Simulation summary

compound	symmetry	case	functional	remark	isotropic hyperfine parameter a for ¹⁷O [MHz]	electron–nuclear dipolar coupling constant T for ¹⁷O (A∥ = A_iso + 2T) [MHz]	e²qQ/h for ¹⁷O [MHz]	Voronoi spin population of the atom [electrons]
baddeleyite (zirconia)	-	(La_Zr + Sc_Zr) complex, charge -1, spin 1/2, about C1 symmetry, nucleus: O with 1 Sc at 2.04 Å, 1 Zr at 2.09 Å, 1 O at 2.12 Å and 1 La at 2.37 Å, with the most spin	DD-PBE0 on HSE06 geometries	this charge is never the stable one	-56.2	-78.0	-8.04	0.480
m-hafnium oxide	-	(In_Hf + Sc_Hf) complex, charge -1, spin 1/2, about C1 symmetry, nucleus: O with 2 Hf at 2.01 to 2.12 Å and 1 In at 2.11 Å, 2.93 Å from the atom with the most spin	DD-PBE0 on HSE06 geometries	a lower, rearranged state exists	-5.08	-5.19	-2.63	0.028
alpha-alumina	R-3c	(Ca_Al + Zr_Al) complex, charge -1, spin 1/2, about C3 symmetry, nucleus: O with 4 Al at 1.83 to 1.99 Å, 4.36 Å from the atom with the most spin, mean of 3 alike	DD-PBE0 on HSE06 geometries	-	-1.37	-0.23	2.14	0.001